We ran r2SCAN+rVV10 on a pseudomorphic Pt overlayer on Al(110) (2 monolayers) (remark: the first layer mixes with or tears the substrate; a form with a torn or sheared substrate is lower) and found that its WF is 5.15 eV, its d_min between first-ML atoms and substrate Al is 2.46 Å, its size of the outermost atomic layer's Hirshfeld spin moment, per atom is 0.00 μ_B and its top-layer d-band center, ε_d − E_F is -1.96 eV.